We ran rev-vdW-DF2//r²SCAN+rVV10 on the reaction [C4H9O3P]H* + MoOCl4 → [C4H9O3P]MoOCl3* + HCl at a full inhibitor layer of butylphosphonic acid (bound by BuPO3H2 + OH* → PC4H10O3* + H2O; 5.4 per nm²), less one molecule per cell, on amorphous Al<sub>2</sub>O<sub>3</sub> film surface with an areal OH density of 7.2/nm² (lateral cell area: 1.11 nm²) (remark: not checked against measurements; one patch of a glass that a learned potential made; the reference layer relaxed to a lower form; the slab has a lower form) and found that its apparent activation energy relative to the separated reactants is 0.35 eV and its ΔE‡ (from the adsorbed state) is 1.17 eV.
We ran ωB97X-D3(BJ) on gaseous TaH2F3 (name: trifluorodihydridotantalum) and found that its Ta–H interatomic distance (central atom to ligand) is 1.750 Å, its min. Ta-F distance (centre to ligand) is 1.853 Å, its largest Ta–F separation between centre and ligand is 1.871 Å, its smallest ∠(F–Ta–F) is 98 °, its maximum F–Ta–F valence angle is 164 ° and its smallest angle between Ta–F and Ta–H bonds at the same Ta atom is 86 °.
When the reaction Cl* + H* → HCl(g) (recombinative desorption) at neighbouring atoms of two dimers in one row (Si-Cl and Si-H) on otherwise clean Si(001)-2×1, calculated in a cell of four dimers (1.18 nm² slab cell) is calculated with rev-vdW-DF2//r²SCAN+rVV10 (remark: not checked against measurements), the ΔE<sub>rxn</sub> (separated products) is 2.35 eV.
We ran HSE06//r²SCAN+rVV10 on initially bare GaN(10-10), after replacing 1.0 N per nm² by 3 Cl each (0.99 nm² cell) and found that its highest occupied state of the slab's upper half relative to the vacuum level is -7.57 eV and its conduction band edge of the slab's upper half on the absolute (vacuum) scale is -3.88 eV.
We ran transition-state theory on optB88-vdW//r²SCAN+rVV10 on the reaction Ru(PhEt)(Et-chd) → Ru(PhEt)* + Et-chd (Ru(PhEt)(Et-chd) = (1-ethyl-1,4-cyclohexadiene)(ethylbenzene)ruthenium) on Cu<sub>2</sub>O(100) surface bearing 5.6 bridging OH groups per nm², representing the native oxide of copper (1.43 nm² supercell, gas pressure 10 Pa) (remark: r2SCAN+rVV10 missed its lab check on sticking probabilities; a higher saddle may lie on the way; a lower path may exist; crowded by its periodic images; with estimated vibrations) and found that its log10(net TOF / s⁻¹) at 150 °C, without competing reactions is -16.8, its log10(net TOF / s⁻¹) at 250 °C, without competing reactions is -14.1, its log10(net TOF / s⁻¹) at 350 °C, without competing reactions is -12.2 and its log10(net TOF / s⁻¹) at 450 °C, without competing reactions is -10.9.
When the fragmentation of surface-bound [Al(CH<sub>3</sub>CH(CH<sub>2</sub>)CH<sub>3</sub>)2(acac)] into Al(CH<sub>3</sub>CH(CH<sub>2</sub>)CH<sub>3</sub>)2 and acac adsorbates on the aluminum/rhodium-terminated (110) facet of RhAl (acac: acetylacetonate) is calculated with r²SCAN+rVV10//rev-vdW-DF2 (remark: the same calculation in rev-vdW-DF2 missed its lab check; the barrier may be too low, as DFT didn't follow the whole path; DFT didn't follow the whole path), the activation energy (E<sub>a</sub>) relative to the adsorbed reactant state is 1.19 eV and the apparent activation energy relative to the gas-phase reactant is -0.94 eV.
We ran r²SCAN+rVV10 on HCOOH adsorbed on β-Si3N4(0001) with 6.0 NH2 and 6.0 NH per nm² (coverage 0.67 per nm², intact) and found that its net Bader charge of the adsorbate is -0.11 e and its adsorbate-induced shift of the vacuum level is 0.45 eV.
When the recoil ejection of SiF from the surface of Si0.5Ge0.5(100)-(2×1), with one H on each dimer atom, then modified (H replaced by F: 1.6 per nm²) (single 7.469 eV recoil event, entire SiF fragment knocked perpendicularly away from the surface, initially held by 3 Si–Ge bonds with its Si atom 1.53 Å lower than the highest atom, lateral cell area 1.22 nm², 0 K) is calculated with r²SCAN molecular dynamics, the magnetic moment summed over the atomic spheres of the SiF at 110.8 fs is 0.18 Bohr magnetons, the magnetic moment summed over the atomic spheres of the SiF at 139.3 fs is 0.22 Bohr magnetons and the magnetic moment summed over the atomic spheres of the SiF at 173.8 fs is 0.24 Bohr magnetons.
We ran DFT (r2SCAN) on layered hexagonal Al<sub>0.67</sub>Sc<sub>0.33</sub>N alloyed with Y (16.7% of the cation sublattice), flat layers imposed (cell and ions relaxed to zero stress, single Al<sub>24</sub>Sc<sub>16</sub>Y<sub>8</sub>N<sub>48</sub> SQS cell) (remark: not checked against measurements) and found that its unit-cell dimension a is 3.542 Å and its cell length c is 4.490 Å.
When the rutile polymorph of TiO<sub>2</sub> (film orientation: (111), biaxial strain: +2%, SG: C2) is calculated with r²SCAN+rVV10 (remark: not checked against measurements; functionals give different space groups), the elastic strain energy relative to the stress-free state is 29.4 meV per formula unit and the average in-plane stress σ<sub>avg</sub> (> 0 for tension) is 6.9 GPa.
When YNi<sub>2</sub>B<sub>2</sub>C (space group I4/mmm) (r2SCAN lattice parameters and atomic positions) is calculated with r²SCAN + Boltzmann transport with a constant mean free path (remark: not checked against measurements), the transverse Lorentz-force magnetoresistance Δρ/ρ (mean over three axes, B × MFP = 100 T nm) is 1.4 %, the transverse Lorentz-force magnetoresistance Δρ/ρ (mean over three axes, B × MFP = 1000 T nm) is 31 %, the longitudinal orbital MR ratio [ρ(B) − ρ(0)]/ρ(0) at Bℓ = 100 T nm, three-axis mean is 0.58 % and the longitudinal orbital MR ratio [ρ(B) − ρ(0)]/ρ(0) at Bℓ = 1000 T nm, three-axis mean is 15 %.
We ran binary-encounter-Bethe (BEB) theory on Hartree-Fock orbitals with an ωB97M-V threshold on gaseous InCl2(NMe2) (name: dichloro(dimethylamido)indium) (remark: not checked against measurements) and found that its maximum total EI cross section is 17.2 Å² and its electron impact energy at maximum σ<sub>ion</sub> is 76 eV.
We ran DFT (r2SCAN) on an In atom (neighbours O at 2.08, 2.09, 2.11, 2.28 and 2.34 Å; nearest metal Zn at 3.04 Å; 4.16 Å from the defect) at an O vacancy (charge +1; the missing O was bonded to 1 In and 3 Zn; nearest metals Zn at 1.5 Å, Zn at 2.1 Å, In at 2.5 Å, Zn at 3.5 Å and Ga at 3.6 Å) in amorphous oxide with a metal composition of In:Ga:Zn = 2:1:2 (remark: a learned potential made the glass; it may ionize in a larger cell; this form is never the stable one in HSE06) and found that its integrated s spin density within the atom's PAW sphere is 0.003 electrons, its p spin population ρ<sub>p</sub> inside the atom's PAW sphere is 0.000 electrons and its d-projected spin population within the atomic PAW sphere is 0.000 electrons.
We ran r²SCAN-D4//ωB97X-D3(BJ) on the prereaction complex for the Si(OCH<sub>3</sub>)<sub>2</sub>(CH<sub>2</sub>CH<sub>2</sub>CH<sub>3</sub>)(OSi(OSiH<sub>3</sub>)<sub>3</sub>) + CH<sub>3</sub>OH channel of the gas-phase Si(OCH<sub>3</sub>)<sub>3</sub>(CH<sub>2</sub>CH<sub>2</sub>CH<sub>3</sub>) + Si(OH)(OSiH<sub>3</sub>)<sub>3</sub> reaction (singlet; second reactant: a molecular model of a lone silanol; surface modeled: silica) (remark: not checked against measurements) and found that its relative enthalpy at 298 K (vs. separated reactants) is -53.0 kJ/mol.
We ran transition-state theory with Eckart tunneling on PW6B95-D3(BJ)//ωB97X-D3(BJ) on the gas-phase conversion of MoO<sub>2</sub>I<sub>2</sub> to MoO<sub>2</sub>(NH<sub>2</sub>NH)I via protonolysis by N<sub>2</sub>H<sub>4</sub> with release of HI (remark: the same calculation in ωB97M-V missed its lab check on rates) and found that its common logarithm of the high-pressure limiting rate coefficient in cm³ molecule⁻¹ s⁻¹ at 100 °C is -16.5, its common logarithm of the high-pressure limiting rate coefficient in cm³ molecule⁻¹ s⁻¹ at 200 °C is -16.3, its common logarithm of the high-pressure limiting rate coefficient in cm³ molecule⁻¹ s⁻¹ at 300 °C is -16.1 and its common logarithm of the high-pressure limiting rate coefficient in cm³ molecule⁻¹ s⁻¹ at 400 °C is -15.9.
We ran PBEsol on rescaled r²SCAN geometries on a freestanding 2.95 nm (110) film of RuAl (space group Pm-3m) (14 atomic layers thick, [001] transport direction, T = 300 K) (remark: not checked against measurements; functionals differ widely on its moments) and found that its width-normalised ballistic conductance for a chemical potential shift of -0.2 eV is 46.4 G₀/nm, its width-normalised ballistic conductance for a chemical potential shift of -0.1 eV is 46.7 G₀/nm, its width-normalised ballistic conductance for a chemical potential shift of +0.1 eV is 43.9 G₀/nm and its width-normalised ballistic conductance for a chemical potential shift of +0.2 eV is 39.1 G₀/nm.